Compound & Space group & System & Theory & Remark & Result \\
\hline
(100) Zr$_{5}$FePt$_{2}$ surface & Pbam & slab thickness = 3.6 Å & r²SCAN & - & work function 3.05 eV \\
ZrVSi2O7 & C2 & neutral O vacancy (site 3 of 4), 33-atom cell & r²SCAN & - & calculated widest gap near the Fermi level 1.003 eV; calculated gap between filled and empty levels 1.003 eV \\
Sr$_{3}$CoZnO$_{6}$ & R$\bar{3}$c & Al$_{\mathrm{Zn}}$ center, 1 of 4 replaced & r²SCAN & doubtful: the run may have ended in a false, metastable or unconverged electronic or spin state & substitution energy -4.34 eV \\
Sr2Au4ZnAl3 & P-4m2 & - & r²SCAN+SOC & - & formation energy -0.68 eV per atom \\
PdHgRh$_{2}$O$_{6}$ & Cmmm & S$_{\mathrm{O}}$ center (2-fold site), 1 of 18 replaced & GGA-PBEsol & - & density of states within about 0.4 eV of the Fermi level 0.626 states/eV per atom \\
In$_{4}$Se$_{3}$S & Pm & 2D form, 2L & HSE06+D3 & doubtful & ionization energy 6.17 eV \\
MgZn$_{6}$O$_{7}$ & I$\bar{4}$m2 & Fe$_{\mathrm{Zn}}$ center (site 3 of 3), dopant: Fe, 8.33% & HSE & doubtful & calculated widest gap near the Fermi level 1.393 eV \\
Cs2Te3 & Immm & neutral Cs interstitial, 35-atom cell, Cs-rich & r²SCAN & - & formation energy 0.35 eV \\